Formula & Symmetry & System & Functional & Remark & Result \\
\hline
tetragonal Mn2RhAuSb2 & P-4m2, #115 & - & LDA & - & spin polarisation near the Fermi level 64.14 %; largest spin moment on one atom 3.646 μB; magnetocrystalline anisotropy (positive for an easy axis) -0.037 meV/atom; magnetocrystalline anisotropy per volume (positive for an easy axis) -0.300 MJ/m³; orbital moment of the most magnetic element 0.044 μB \\
Sc2TiSnN & P4/mmm & Fe substituting for Sn, 12.5% Fe & r2SCAN+rVV10 & - & spin polarisation near the Fermi level -2.31 %; largest spin moment on one atom 2.791 μB \\
Heusler TiCo2Al & Fm-3m, #225 & substitutional Pt on the Co site, 1 of 16 replaced & r2SCAN+rVV10 & doubtful: the average over energy may be far from the value at the Fermi level itself, and can even change the other way & spin polarisation near the Fermi level 87.29 % \\
trigonal Ba3RuFe2O9 & P-3m1, #164 & substitutional Os on the Fe site, 1 of 4 replaced & r2SCAN & doubtful & spin polarisation near the Fermi level 33.47 %; net spin moment of the cell 22.88 μB \\
tetragonal CoPt3 & I4/mmm, #139 & (100) face, t_film = 5.7 Å & HSE06 & doubtful & spin polarisation near the Fermi level -7.18 % \\
Co2Pt & - & (001) thin film, around 11 angstroms thick, outermost cobalt swapped out for iron & mBEEF & doubtful & spin polarisation near the Fermi level -66.80 % \\
tetragonal Ta2MoMn & P4/mmm, #123 & (110) face, t_film = 6.6 Å & r2SCAN & doubtful & spin polarisation near the Fermi level -32.81 % \\
cubic VAl12 & Im-3, #204 & (001) face, t_film = 7.5 Å & r2SCAN & - & spin polarisation near the Fermi level 1.64 %; largest spin moment on one atom 1.556 μB \\